{"compound": "SnGeSe2", "space_group": "Cm", "method": "HSE", "calculated energy band gap [eV]": 0.33}
{"compound": "Cs3Na3Bi2", "space_group": "R-3m", "method": "r2SCAN+rVV10", "formation energy [eV per atom]": -0.48}
{"compound": "LiAs3O4Cl2", "space_group": "Pc", "method": "r2SCAN+rVV10", "net spin moment [Bohr magnetons per atom]": 0.00}
{"compound": "lutetium orthoaluminate", "space_group": "Pnma", "method": "HSE", "calculated energy band gap [eV]": 7.84}
{"compound": "rubidium hexafluorohafnate(IV)", "space_group": "P-3m1", "method": "HSE", "formation energy [eV per atom]": -3.56}
{"compound": "BaTa2S4", "space_group": "P212121", "method": "r2SCAN+rVV10", "atomic volume [Å^3/atom]": 21.8}
{"compound": "tricalcium divanadate", "space_group": "C2/m", "method": "r²SCAN", "net spin moment [Bohr magnetons per atom]": 0.00}
{"compound": "BaRhIrP2", "space_group": "I-4m2", "method": "phonons alone in r2SCAN, at 300 K", "r2SCAN electron mean free path at 300 K [nm]": 4.7}